Computed values

| compound | symmetry | case | method | remark | result |
|---|---|---|---|---|---|
| reaction Co(tmeda)Cl2(g) → Co(s) + 5/2 C(s) + N2(g) + 7/2 CH4(g) + 2 HCl(g) | - | tmeda: tetramethylethylenediamine | optB88-vdW//rev-vdW-DF2 | this method missed its lab check, putting depositions too far uphill | electronic reaction energy -0.87 eV; reaction free energy with each gas at 1 bar (200 °C) -5.16 eV; reaction free energy with each gas at 1 bar (300 °C) -5.92 eV; reaction free energy with each gas at 1 bar (400 °C) -6.67 eV |
| bare Ti(0001) slab | - | O atom (in C4MoO4; bonded to C) of reacted Mo(CO)6 (split into C4MoO4 (on Ti), C (on Ti), O (on Ti) and CO (on Ti)), coverage 0.84 × 10¹⁴ cm⁻² | r2SCAN on r2SCAN+rVV10 geometries | other products may be lower; a charge-transfer final state, so the main line may lie higher | Bader charge of O (with the core hole, counting its charge) -0.74 e; adsorbate's gain of Bader electrons with the core hole (which overstates the charge transfer) 0.88 |
| decomposition of chemisorbed or physisorbed CH2NH2 to surface-bound CH2NH and H on Si/Ti-terminated Ti5Si3(0001) | - | - | r2SCAN+rVV10//rev-vdW-DF2 | not checked against measurements; run without spin, with rev-vdW-DF2's change with spin added; the program warned about an electronic state | reaction energy (each species adsorbed separately) -0.95 eV |
| one Br atom on free-standing graphene with a six-atom hole (one ring) whose 6 rim atoms each carry one H | - | saddle-point configuration for penetration | r2SCAN+rVV10 | - | distance from the sheet's mid-plane 0.00 Å; Bader charge of Br -0.45 e; magnetic moment in the PAW sphere of Br 0.20 μB; shortest distance from the guest Br to the sheet's H 2.13 Å; largest displacement of an atom of the sheet 1.24 Å; deformation energy of the sheet 1.05 eV |
| hafnium mononitride (HfN) | Fm-3m | random distribution of W on the Hf sublattice, defect-to-lattice-site ratio 12.0:100, corresponding to 24% of the hafnium positions | DFT-PBEsol | - | root-mean-square displacement of the atoms from their lattice sites 0.11 Å; largest principal strain against the perfect crystal at equal volume (in any cell, uncertain by up to 2 points) 0.5 % |
| Ruddlesden-Popper Sr5Ti4O13 with 2 Zr for Ti in 2 formula units | - | lowest arrangement found, stress-free, space group Cc, the ideal Ruddlesden-Popper cell's axes a ≤ b, single domain at 0 K and fixed strain | DFT-PBEsol | the same calculation in r2SCAN+rVV10 missed its lab check; the cell is polar, so this may be a frozen ferroelectric's response | mean static permittivity 77.2; static permittivity along a 98.0; static permittivity along b 98.0; static permittivity along c 35.7 |
| 4H-carborundum | - | Mn-on-Si substitution, 1×10²⁰ defects per cm³ on Si k sites of the 4H polytype, -1 charge state, 4 unpaired electrons each, excluding scattering by free carriers, orientationally averaged | HSE06 (partly with r2SCAN force constants) + T-matrix and Boltzmann transport | the same calculation in r2SCAN missed its lab check on dopants that give free carriers; leaves out scattering by the defect's spin or reorientation; rough, as its electronic state depends on the k-points | lattice thermal conductivity at 300 K (with only the defect's mass change) 311 W/(m K) |
| first intermediate in the aqueous cleavage of the Si-Ge bond of SiF3-Ge(GeH3)3 (a cluster model of SiGe) by F⁻ | - | 3 further explicit waters, etchant at 1 mol/L, associative path; at this point: adduct | ωB97M-V/SMD//B3LYP-D4 | - | Si-Ge Wiberg bond order (bond to the leaving group) 0.85; intrinsic atomic orbital charge on the central Si 1.74 e; intrinsic atomic orbital charge on the leaving Ge -0.24 e |
| Mg3CdTe4 | P-43m | Ge on Mg's site, an ordered alloy, with the pure elements as reservoirs | r2SCAN+rVV10 with HSE06 band edges | not checked against measurements | formation energy with Fermi level in mid gap 2.88 eV; most stable charge with Fermi level in mid gap 0.00 e |
| amorphous InGaO_x (In/Ga = 2/1) | - | Ga atom (bonded to 5 O at 1.85 to 2.06 Å), undefected host, quenched structure no. 4 | DFT (r2SCAN) | such values missed their lab check; a learned potential made the glass | quadrupole coupling C_Q of ⁷¹Ga -9.4 MHz; field-gradient asymmetry η 0.69 |
| reduced-density amorphous SiO2 | - | reaction Si-O + H2 → Si-H + H-O of one molecule with one Si-O bond, attack at the Si of one SiO4 unit, 1.61 Å bond taken as typical, leaving O shared by 2 Si with a bridging angle of 125° | PBE0-D3(BJ) on r2SCAN+rVV10 geometries | the glass is a bond-switching model; leaves out any barrier to the bond's final parting | calculated gap of the cell at Γ (at the transition state) 7.12 eV |
| amorphous oxide with a metal composition of In:Ga:Zn = 2:3:1 | - | Ga atom (bonded to 4 O; 2.84 Å from the defect) at an O vacancy (charge 0; the missing O was bonded to 2 In and 1 Ga; nearest metals Ga at 1.5 Å, In at 1.7 Å, In at 2.5 Å, Ga at 2.8 Å and Zn at 3.1 Å) | DFT (r2SCAN) | not checked against measurements; a learned potential made the glass; with the core hole its sign may differ | initial-state Ga 1s binding-energy shift (relative to its element's mean in the defect-free film) -0.07 eV; initial-state Ga 1s binding-energy shift (relative to the same atom without the defect) -0.01 eV |
| a-Ga2O3 | - | O atom (bonded to 3 Ga; 2.41 Å from the defect) at an O vacancy holding one H (charge -1; as H on metal; the missing O was bonded to 3 Ga; nearest metals Ga at 1.5 Å, Ga at 1.7 Å, Ga at 2.0 Å, Ga at 3.1 Å and Ga at 3.3 Å) | LAK on r2SCAN geometries | such values missed their lab check; a learned potential made the glass; metals trap two of the electrons; the sign means little, as η is near 1 | quadrupole coupling C_Q of ¹⁷O 3.91 MHz |
| CH3 adsorbed on Si-terminated tetragonal WSi2(112) precovered with 4.0 N(CH3)2 per nm² | - | 1.24 nm² cell | r2SCAN+rVV10//rev-vdW-DF2 | the same calculation in rev-vdW-DF2 missed its lab check on clean surfaces | adsorption energy (negative if bound) -2.48 eV; change in adsorption energy from the clean surface (positive if weaker) 0.39 eV |
| alpha-aluminium oxide | R-3c | Y-vacancy pair (Y_{Al}–V_{O}), spin-polarized, total moment 1 μB at charge state +1 and 0 μB at charge state 0 | DFT (r2SCAN) | this method missed its lab check | transition level above valence band (+1/0) 3.60 eV; transition level below conduction band (+1/0) 3.55 eV |
| a Si vacancy near the interface of Si2N2O on Si(001) | - | 0.9 Å into the Si from interface 1, at a site bonded to 2 N + 2 Si | hybrid DFT (HSE06) | one site in one model; one charge is only metastable; a nearby site is lower; a lower state of another sort isn't counted; includes a wider rearrangement of the stack; the carrier is trapped on other atoms nearby; its rebonding leaves an atom further out short of a bond; this method missed its lab check; includes rebonding | vertical level above valence band of Si (charge -2 to -1) 0.93 eV; relaxation energy after the vertical transition (charge -2 to -1) 0.29 eV; mass-weighted displacement ΔQ between the charge states (-1/-2) 10.4 amu^½ Å |